Compound  System  Functional  Remark  Reaction energy for separately adsorbed reactants and products [eV]
reaction vtms* → Si(CH3)3* + CH2CH* on Al/Cu-terminated η2-CuAl(001) (axes b < c < a)  vtms: vinyltrimethylsilane, SiC5H12  RPBE//rev-vdW-DF2  not checked against measurements  0.73